{"compound": "amorphous InGaZnO4 (cooled at 270 K/ps)", "system": "Zn atom (bonded to 3 O; to 4 O without the defect; 2.37 Å from the defect) at an O vacancy (charge +2; the missing O was bonded to 1 Ga and 2 Zn; nearest metals Zn at 2.2 Å, Zn at 2.4 Å, Ga at 2.5 Å, Ga at 2.7 Å and Ga at 2.7 Å)", "method": "r²SCAN", "remark": "not checked against measurements; a learned potential made the glass; includes a lasting rearrangement of the glass; without the cell's charged background, about 0.2 eV higher per unit of positive charge; with the core hole its sign may differ", "ΔEB(Zn 1s, initial state) with respect to the pristine-film Zn average [eV]": 0.63, "initial-state Zn 1s core-level binding energy shift relative to the same atom in the defect-free structure [eV]": 0.72}